Crystal & Symmetry & Case & Functional & V/N [Å³ per atom] \\
\hline
CdSn$_{4}$S$_{4}$Te & I4/m & - & DFT-PBEsol & 25 \\
WRu3 & Imm2 & - & DFT-r2SCAN & 14 \\
lead mercury sulfide (PbHgS$_{2}$) & C2/m & - & MACE-MPA-0 (machine-learned potential) & 24 \\
intermetallic Fe$_{3}$Ni$_{2}$ & P4/mmm & uniaxial strain ε = +0.8% along [100] & DFT-r2SCAN & 11 \\